With r²SCAN+D4, we obtain for SiH4 (I-43m) a calculated density of 0.79 g/cm^3 and an energy relative to the most stable decomposition products of 5 meV/atom. With rev-vdW-DF2, we obtain for InS3Sb (No. 62) a calculated density of 4.64 g/cm^3. With r2SCAN meta-GGA, we obtain for strontium chromium rhenium oxide (Sr2CrReO6) (No. 87) a calculated density of 7.11 g/cm^3, an energy relative to the most stable decomposition products of -45 meV/atom, a cohesion energy of 5.77 eV/atom and a DOS at EF of 0.26 per eV per atom. Calculations on Cu3Si2O7 (P-3m1) with r²SCAN+D4 yield a calculated density of 3.59 g/cm^3 and an energy relative to the most stable decomposition products of 173 meV/atom. Calculations on CsF3V (No. 166) with r²SCAN+U yield a calculated density of 4.66 g/cm^3 and an energy relative to the most stable decomposition products of 7 meV/atom. Calculations on LiO6OsU (No. 146) with r2SCAN meta-GGA yield a calculated density of 7.90 g/cm^3 and a cohesion energy of 5.81 eV/atom. Calculations on rubidium trifluorocadmate (RbCdF3) (No. 127) with r²SCAN+rVV10 yield a calculated density of 5.02 g/cm^3, an energy relative to the most stable decomposition products of -14 meV/atom and a cohesion energy of 3.68 eV/atom. When RbCdF3 (perovskite (cubic), Pm-3m) is measured, the density is 4.971 g/cm³ (298 K, X-ray). Calculations on B4MnTh (No. 55) with r2SCAN meta-GGA yield a calculated density of 8.44 g/cm^3, a cohesion energy of 6.19 eV/atom and a DOS at EF of 0.315 per eV per atom. Calculations on CoSiW (No. 63) with r2SCAN meta-GGA yield a calculated density of 12.52 g/cm^3, a cohesion energy of 6.14 eV/atom and a DOS at EF of 0.58 per eV per atom. Calculations on CdGa4Sb4Te (No. 44) with r²SCAN+rVV10 yield a calculated density of 5.65 g/cm^3, an energy relative to the most stable decomposition products of 30 meV/atom and a cohesion energy of 2.95 eV/atom. Calculations on Cu6La4O4Se5 (No. 139) with r2SCAN meta-GGA yield a calculated density of 6.85 g/cm^3 and a cohesion energy of 5.20 eV/atom. Calculations on UOs2BeSi (P4/nmm) with r2SCAN meta-GGA yield a calculated density of 14.02 g/cm^3, a cohesion energy of 6.45 eV/atom and a DOS at EF of 0.726 per eV per atom. With r²SCAN+rVV10, we obtain for B8Se12S3I6 (P63/m) a calculated density of 3.81 g/cm^3, an energy relative to the most stable decomposition products of 35 meV/atom and a cohesion energy of 3.63 eV/atom. Calculations on Cs3SrBr5 (C2/c) with r²SCAN+rVV10 yield a calculated density of 3.89 g/cm^3, an energy relative to the most stable decomposition products of 22 meV/atom and a cohesion energy of 3.46 eV/atom. With r2SCAN meta-GGA, we obtain for iron(II) orthosilicate (Fe2SiO4) (No. 160) a calculated density of 4.93 g/cm^3, an energy relative to the most stable decomposition products of 77 meV/atom and a cohesion energy of 5.66 eV/atom. Experiment gives Fe2SiO4 (fayalite, Pnma) a density of 4.35 g/cm³ (293 K). With DFT (PBE), we obtain for NpPd3 (Pm-3m) a calculated density of 12.91 g/cm^3, an energy relative to the most stable decomposition products of -166 meV/atom, a cohesion energy of 4.55 eV/atom and a DOS at EF of 1.12 per eV per atom.